{"compound": "InMnTiHf", "space_group": "No. 99", "method": "DFT (r2SCAN)", "net magnetization [μ_B/atom]": 0.2}
{"compound": "CsPbVI6", "space_group": "P1", "method": "r2SCAN+U+rVV10", "net magnetization [μ_B/atom]": 0.2}
{"compound": "Ba4Bi3CuO12", "space_group": "Im-3m", "method": "DFT (r2SCAN)", "net magnetization [μ_B/atom]": 0.0}
{"compound": "TiNb3V", "space_group": "P21/m", "method": "DFT (r2SCAN)", "net magnetization [μ_B/atom]": 0.0}
{"compound": "Co3La4O9", "space_group": "No. 62", "method": "r2SCAN+U", "net magnetization [μ_B/atom]": 0.0}
{"compound": "Sn3AuTl2S8", "space_group": "No. 160", "method": "r2SCAN+rVV10", "net magnetization [μ_B/atom]": 0.1}
{"compound": "Co2NiSe4", "space_group": "No. 227", "method": "DFT (r2SCAN)", "net magnetization [μ_B/atom]": 0.0}
{"compound": "ZnPdZr6", "space_group": "No. 200", "method": "DFT (r2SCAN)", "net magnetization [μ_B/atom]": 0.1}